1. cubic AcB6 [Pm-3m, no. 221]: PBEsol phonon-limited resistivity at 300 K along the best direction 4.87 μΩ cm, ratio of the highest to the lowest resistivity by direction 1.00, phonon-limited resistivity at 77 K by Ziman's formula 0.59 μΩ cm, rise of the phonon-limited resistivity with temperature at 300 K 0.50 % per K, Drude lifetime of the electrons at 300 K 29.5 fs, plasma energy in PBEsol 5.84 eV
2. tetragonal Cu2Mg2GeSi [P4/nmm, no. 129]: r2SCAN phonon-limited resistivity at 300 K along the best direction 6.96 μΩ cm, ratio of the highest to the lowest resistivity by direction 1.95, phonon-limited resistivity at 77 K by Ziman's formula in r2SCAN 1.12 μΩ cm, rise of the phonon-limited resistivity with temperature at 300 K in r2SCAN 0.376 % per K, Drude lifetime of the electrons at 300 K in r2SCAN 16.2 fs, plasma energy in r2SCAN 6.03 eV